Within r2SCAN shifted to the HSE06 gap, NaLi2BO3 [P21/c] is found to have a refractive index at long wavelengths of 1.55, an electronic permittivity of 2.40, a refractive index at 589 nm of 1.56, a birefringence at long wavelengths of 0.035, a birefringence at 589 nm of 0.037 and a Abbe number of 66.

Cu3Ga2(SeO3)6 [P21/c] was studied in r2SCAN shifted to the HSE06 gap, where its refractive index at long wavelengths equals 1.91, its electronic permittivity equals 3.64, its refractive index at 589 nm equals 1.95, its birefringence at long wavelengths equals 0.059, its birefringence at 589 nm equals 0.055 and its Abbe number equals 24.

Within r2SCAN+rVV10 shifted to the HSE06 gap, C16H12FeO2Se [P-1] is found to have a refractive index at long wavelengths of 1.91, an electronic permittivity of 3.64, a refractive index at 589 nm of 1.99, a birefringence at long wavelengths of 0.490, a birefringence at 589 nm of 0.604 and an onset of direct absorption at 1 per μm of 2.76 eV.

ZnAl2Br8 [C2/m] was studied in r2SCAN+rVV10 shifted to the HSE06 gap, where its refractive index at long wavelengths equals 1.84, its electronic permittivity equals 3.38, its refractive index at 589 nm equals 1.88, its birefringence at long wavelengths equals 0.056, its birefringence at 589 nm equals 0.061 and its Abbe number equals 32.

Ca2ZnWO6 [C2/m] was studied in r2SCAN shifted to the HSE06 gap, where its refractive index at long wavelengths equals 2.09, its electronic permittivity equals 4.37, its refractive index at 589 nm equals 2.15, its birefringence at long wavelengths equals 0.026, its birefringence at 589 nm equals 0.030 and its Abbe number equals 27.

Within r2SCAN+rVV10 shifted to the HSE06 gap, Cs3Ba2US6 [C2/m] is found to have a refractive index at long wavelengths of 2.05, an electronic permittivity of 4.19, a refractive index at 589 nm of 2.13, a birefringence at long wavelengths of 0.037, a birefringence at 589 nm of 0.046 and a Abbe number of 15.

Within r2SCAN+rVV10 shifted to the HSE06 gap, C12H12N2O4 [P-1] is found to have a refractive index at long wavelengths of 1.74, an electronic permittivity of 3.04, a refractive index at 589 nm of 1.78, a birefringence at long wavelengths of 0.334, a birefringence at 589 nm of 0.377 and a Abbe number of 24.

Within r2SCAN+rVV10 shifted to the HSE06 gap, GeIr2Se5 [P2/m] is found to have a refractive index at long wavelengths of 3.46, an electronic permittivity of 12.0, a refractive index at 589 nm of 4.17, a birefringence at long wavelengths of 0.151, a birefringence at 589 nm of 0.274 and an onset of direct absorption at 1 per μm of 1.55 eV.

Within r2SCAN shifted to the HSE06 gap + spin-orbit coupling, C12H14BiBr5N2 [P21] is found to have a refractive index at long wavelengths of 2.03, an electronic permittivity of 4.13, a refractive index at 589 nm of 2.54, a birefringence at long wavelengths of 0.229, a birefringence at 589 nm of 1.080 and an onset of direct absorption at 1 per μm of 2.09 eV.

Within r2SCAN+rVV10 shifted to the HSE06 gap, C14H12O4 [P-1] is found to have a refractive index at long wavelengths of 1.83, an electronic permittivity of 3.34, a refractive index at 589 nm of 1.90, a birefringence at long wavelengths of 0.472, a birefringence at 589 nm of 0.580 and a Abbe number of 13.

AsSF [P21/m] was studied in r2SCAN+rVV10 shifted to the HSE06 gap, where its refractive index at long wavelengths equals 2.19, its electronic permittivity equals 4.78, its refractive index at 589 nm equals 2.29, its birefringence at long wavelengths equals 0.634, its birefringence at 589 nm equals 0.737 and its Abbe number equals 16.

CaCuScTeSe2 [Cmcm] was studied in r2SCAN shifted to the HSE06 gap, where its refractive index at long wavelengths equals 2.87, its electronic permittivity equals 8.23, its refractive index at 589 nm equals 3.48, its birefringence at long wavelengths equals 0.229, its birefringence at 589 nm equals 0.799 and its onset of direct absorption at 1 per μm equals 1.25 eV.

Within r2SCAN+rVV10 shifted to the HSE06 gap, TlCeP2S7 [P21/c] is found to have a refractive index at long wavelengths of 2.20, an electronic permittivity of 4.82, a refractive index at 589 nm of 2.25, a birefringence at long wavelengths of 0.044, a birefringence at 589 nm of 0.050 and a Abbe number of 29.

Within r2SCAN+U shifted to the HSE06 gap, Ni2CoO2(BO3) ludwigite is found to have a refractive index at long wavelengths of 2.14, an electronic permittivity of 4.59, a refractive index at 589 nm of 2.23, a birefringence at long wavelengths of 0.111, a birefringence at 589 nm of 0.153 and a Abbe number of 16.

CsBa2Ti2F11 [I-4m2] was studied in r2SCAN+U shifted to the HSE06 gap, where its refractive index at long wavelengths equals 1.51, its electronic permittivity equals 2.28, its refractive index at 589 nm equals 1.53, its birefringence at long wavelengths equals 0.019, its birefringence at 589 nm equals 0.041 and its Abbe number equals 30.

Rb2KInF6 [Fm-3m] was studied in r2SCAN shifted to the HSE06 gap, where its refractive index at long wavelengths equals 1.42, its electronic permittivity equals 2.02, its refractive index at 589 nm equals 1.43, its Abbe number equals 93, its onset of direct absorption at 1 per μm equals 8.06 eV and its theoretical onset above band gap equals 0.54 eV.

Ca6Si2O [P21/c] was studied in r2SCAN shifted to the HSE06 gap, where its refractive index at long wavelengths equals 3.45, its electronic permittivity equals 11.9, its refractive index at 589 nm equals 3.74, its birefringence at long wavelengths equals 0.092, its birefringence at 589 nm equals 0.113 and its onset of direct absorption at 1 per μm equals 1.22 eV.

MnSeO4 [Pnma] was studied in r2SCAN+U shifted to the HSE06 gap, where its refractive index at long wavelengths equals 1.79, its electronic permittivity equals 3.20, its refractive index at 589 nm equals 1.82, its birefringence at long wavelengths equals 0.014, its birefringence at 589 nm equals 0.011 and its Abbe number equals 35.

TlSrSBr [R3m] was studied in r2SCAN+rVV10 shifted to the HSE06 gap, where its refractive index at long wavelengths equals 2.16, its electronic permittivity equals 4.67, its refractive index at 589 nm equals 2.27, its birefringence at long wavelengths equals 0.010, its birefringence at 589 nm equals 0.008 and its Abbe number equals 15.

Ba4FeTi2O10 [Cmce] was studied in r2SCAN+U shifted to the HSE06 gap, where its refractive index at long wavelengths equals 2.11, its electronic permittivity equals 4.47, its refractive index at 589 nm equals 2.19, its birefringence at long wavelengths equals 0.068, its birefringence at 589 nm equals 0.079 and its Abbe number equals 20.

Within r2SCAN shifted to the HSE06 gap + spin-orbit coupling, BiSiSe3 [R-3] is found to have a refractive index at long wavelengths of 3.43, an electronic permittivity of 11.8, a refractive index at 589 nm of 4.17, a birefringence at long wavelengths of 0.276, a birefringence at 589 nm of 0.408 and an onset of direct absorption at 1 per μm of 1.01 eV.

Pb2Ni(PO4)2 [P21/c] was studied in r2SCAN+U shifted to the HSE06 gap, where its refractive index at long wavelengths equals 1.91, its electronic permittivity equals 3.64, its refractive index at 589 nm equals 1.94, its birefringence at long wavelengths equals 0.003, its birefringence at 589 nm equals 0.002 and its Abbe number equals 36.

InCSO3F3 [P-1] was studied in r2SCAN+rVV10 shifted to the HSE06 gap, where its refractive index at long wavelengths equals 1.67, its electronic permittivity equals 2.80, its refractive index at 589 nm equals 1.71, its birefringence at long wavelengths equals 0.031, its birefringence at 589 nm equals 0.035 and its Abbe number equals 29.

AgB2O4 [I-42d] was studied in r2SCAN shifted to the HSE06 gap, where its refractive index at long wavelengths equals 2.07, its electronic permittivity equals 4.27, its refractive index at 589 nm equals 2.62, its birefringence at long wavelengths equals 0.151, its birefringence at 589 nm equals 0.615 and its onset of direct absorption at 1 per μm equals 2.08 eV.